DFT results

* TiMnRu2(331) surface [Fm-3m, No. 225]: r2SCAN meta-GGA surface energy σ 2.67 J/m^2
* MnAl2(13-1) surface [C2/c, No. 15]: r2SCAN meta-GGA surface energy σ 1.19 J/m^2